Simulation summary

Ag2ClBr in R-3m, (11-20) surface, 3.9 Å film by HSE06@PBE -> ionization potential 7.02 eV
AlGaSb2 in Cm, No. 8 by DFT (PBEsol) -> hole mass (harmonic mean over directions) 0.097 m_e
Ca4PAsI2 in C2/m, No. 12, (010) surface, 4.4 Å film by DFT (PBE) -> ionization potential 4.02 eV
hexagonal CdS by DFT (PBE) -> lattice constant a 4.203 Å, lattice constant c 6.840 Å, density 4.584 g/cm³, mean distance to the nearest neighbour 2.569 Å, shortest distance between two atoms 2.569 Å [expt.: a = 4.136, c = 6.713 Å (hexagonal), density 4.9 g/cm³ (greenockite, 298 K, specific gravity)]
TiZrN2 in R-3m, No. 166, (11-20) surface, 6.3 Å film by PET-OMAD-S (machine-learned potential) -> surface energy 2.87 J/m²
B20 RhGe in P213, (001) surface, 9.7 Å film by DFT (PBEsol) -> density of states within about 0.2 eV of the Fermi level 0.546 states/eV per atom
AsP in R3m, No. 160, (11-20) surface, 5.4 Å film by revTPSS -> ionization potential 4.98 eV
Ga2Zn16Se3S6Te9 in P1, No. 1, close pair by DFT (r2SCAN) (remark: doubtful: it includes the strain energy of another functional's geometry) -> interaction energy of the pair (negative for attraction) -0.759 eV
Zn3Hg2S5 in R3m, No. 160, (11-20) surface, 7.8 Å film by HSEsol -> ionization potential 6.50 eV
Pt2Al3 in P-3m1, neutral Pt vacancy, 30-atom cell, Al-rich by DFT (PBE) (remark: doubtful: it includes the strain energy of another functional's geometry) -> defect formation energy 0.55 eV
Ti2Zr3Si3 in P63/mcm, No. 193, Hf-for-Zr substitution (Hf_Zr), 1 in 12 by DFT (PBE) -> substitution energy 0.10 eV
ferroelectric NbLiO3 in R3c, No. 161, W-for-Nb substitution (W_Nb), 1 in 8 by DFT (PBEsol) (remark: doubtful) -> net spin moment of the cell 0.333 μB, largest spin moment on one atom 0.131 μB
Al4GeO8 in C2/m, No. 12, (001) surface, 15.1 Å film by DFT (PBE) -> electron affinity 4.56 eV
rock-salt PbSe, (110) surface, 8.8 Å film by DFT (PBE) -> ionization potential 4.70 eV
lonsdaleite Ge, (0001) surface, 13.4 Å film, hydrogen-capped by rSCAN -> ionization potential 4.49 eV
LiGe in I41/amd, (001) surface, 5.7 Å film by DFT (PBEsol) -> work function 3.52 eV